| compound | symmetry | system | method | remark | result |
|---|---|---|---|---|---|
| WAl4 | Cm | +0.5% biaxial strain in the (010) plane | DFT (PBE) | doubtful | average DOS within approximately ±0.4 eV of the Fermi level 0.285 states/eV per atom |
| TaTi2C2Si | P-6m2 | +1.6% uniaxial strain along [11-20] | DFT (r2SCAN) | - | average DOS within approximately ±0.4 eV of the Fermi level 0.347 states/eV per atom; total energy per atom referenced to zero strain 2.216 meV atom⁻¹; σ_uniaxial (tensile > 0) 3.905 GPa |
| Sr2MgOsO6 | Fm-3m, no. 225 | - | MACE-MPA-0 (machine-learned potential) | - | E_form -2.38 eV/atom |
| Na4LiF5 | I4/mmm, no. 139 | - | DFT (r2SCAN) | - | electron effective mass m* 0.63 m_0 |
| MgCd2ZnSe4 | Cm, no. 8 | - | DFT (PBEsol) | - | E_form -0.74 eV/atom |
| AlTaSe2Te2 | - | two-dimensional structure, -1.5% uniaxial strain along a shortest lattice vector | DFT (PBEsol) | doubtful | total energy per atom referenced to zero strain 1.602 meV atom⁻¹ |
| BiCr2FeO6 | R3, no. 146 | - | PBE+U | - | volume 11.7 Å³ per atom |
| Pb3S2Se | I4/mmm | +1% biaxial strain in the (001) plane | DFT-LDA | - | total energy per atom referenced to zero strain 2.469 meV atom⁻¹; mean biaxial stress (tension positive) 1.529 GPa |
| TiMoCo2 | Fm-3m | - | PET-OMat-S (machine-learned potential) | - | volume 13.5 Å³ per atom |
| ScInAl2N4 | P2/m, no. 10 | - | mBJ | - | computed band-gap energy 2.70 eV |
| TiTa2NbN4 | R3m, no. 160 | at 6 GPa | DFT (r2SCAN) | - | (V − V_0)/V_0 -1.754 % |
| Mo5Ag | P2/m, no. 10 | -2% uniaxial strain along [001] | DFT (PBE) | - | volume 16.0 Å³ per atom |
| TlSbO2 | P4mm, no. 99 | - | PBE+D3(BJ) | - | lowest optical phonon frequency at Γ (imaginary shown as negative) 79.51 cm⁻¹; average ε_∞ 7.412; mean long-wavelength refractive index 2.723 |
| NiCu3Al8 | C2 | - | DFT (PBEsol) | doubtful: it includes the strain energy of another functional's geometry | E_form -0.25 eV/atom |
| CsCl-type CaTl | - | +2.25% shear strain between [001] and [110] | DFT (PBE) | - | lowest optical phonon frequency at Γ (imaginary shown as negative) 117.4 cm⁻¹ |
| PbHfO3 (lead hafnate) | Pm-3m, no. 221 | on the lattice of PbTiO3 | MACE-MPA-0 (machine-learned potential) | - | Voigt–Reuss–Hill shear modulus 110.9 GPa; Young's modulus E in the Hill approximation 294.4 GPa; elastic stiffness coefficient c11 543.4 GPa; elastic stiffness coefficient c12 155.5 GPa; elastic stiffness coefficient c44 74.88 GPa; ν_VRH 0.328 |
| K2VCS | P-6m2, no. 187 | - | BLYP | - | average DOS within approximately ±0.2 eV of the Fermi level 0.724 states/eV per atom; degree of spin polarisation around E_F 54.08 %; maximum atom-resolved spin moment 1.663 μ_B |
| WReTe4 | P-6m2 | - | rev-vdW-DF2 | - | volume 25.7 Å³ per atom |
| CaNb2O6 (calcium metaniobate) | P4_2/mnm, no. 136 | -2.4% biaxial strain in the (001) plane | PET-OMAD-S (machine-learned potential) | - | total energy per atom referenced to zero strain 13.94 meV atom⁻¹; mean biaxial stress (tension positive) -7.683 GPa |
| CsCl-type nickel monoaluminide | - | - | BLYP | - | average DOS within approximately ±0.2 eV of the Fermi level 0.398 states/eV per atom; ⟨v_F⟩ 7.305 10⁵ m/s |
| LuNbO4 (lutetium niobate) | P-4m2, no. 115 | - | PW91 | - | computed minimum direct band gap 2.004 eV |
| NbTiSi4 | F222, no. 22 | at 2.5 GPa | DFT (PBE) | - | volume 14.2 Å³ per atom |
| Zr4Ti2NbMoSi8 | Cm | -1.6% uniaxial strain along [010] | DFT (PBE) | - | average DOS within approximately ±0.4 eV of the Fermi level 0.487 states/eV per atom; total energy per atom referenced to zero strain 2.476 meV atom⁻¹; σ_uniaxial (tensile > 0) -2.960 GPa |
| GeBi2Se2Te2 | - | sheet | DFT (PBE) | - | mean nearest-neighbor separation 2.926 Å; distance between the outermost atomic planes 10.97 Å; a-axis lattice constant 4.237 Å; mean Bi-site bond distance (CN = 6) 3.074 Å |